{"formula": "RuAl", "sg": "Pm-3m", "case": "antisite disorder, long-range order parameter 0.51, where 1 is ordered and 0 random", "xc": "DFT-PBEsol", "typical nearest-neighbour Al–Al separation [Å]": 2.64, "typical distance d(Al–Ru) to the closest Ru atom [Å]": 2.51, "typical nearest-neighbour Ru–Ru separation [Å]": 2.62}
{"formula": "LiAl", "sg": "Fd-3m, cubic", "case": "anti-site disordering, LRO parameter 0.75, ordered = 1, random = 0", "xc": "DFT-PBEsol", "typical nearest-neighbour Al–Al separation [Å]": 2.73, "typical distance d(Al–Li) to the closest Li atom [Å]": 2.73, "typical nearest-neighbour Li–Li separation [Å]": 2.71}
{"formula": "Re2Al", "sg": "I4/mmm, tetragonal", "case": "vacancies created by randomly removing Re atoms, defect-to-lattice-site ratio 6.2:100, corresponding to 9% of the rhenium positions", "xc": "DFT-PBEsol", "typical nearest-neighbour Al–Al separation [Å]": 2.87, "typical distance d(Al–Re) to the closest Re atom [Å]": 2.62, "typical nearest-neighbour Re–Re separation [Å]": 2.56}
{"formula": "Mo3Al", "sg": "Pm-3n, cubic", "case": "Al randomly substituted for Mo, defect-to-lattice-site ratio 12.0:100, corresponding to 16% of the molybdenum positions", "xc": "DFT-PBEsol", "typical nearest-neighbour Al–Al separation [Å]": 2.72, "typical distance d(Al–Mo) to the closest Mo atom [Å]": 2.71, "typical nearest-neighbour Mo–Mo separation [Å]": 2.43}